Computed values

Compound	Symmetry	Theory	Remark	Formation energy per atom [eV atom⁻¹]
magnesium copper arsenide (Mg$_{2}$Cu$_{3}$As)	R$\bar{3}$m	r2SCAN+D3(BJ)-ATM	-	-0.2
Li2YBiTe4	P2/m	optB88-vdW	doubtful: it includes the strain energy of another functional's geometry	-1.0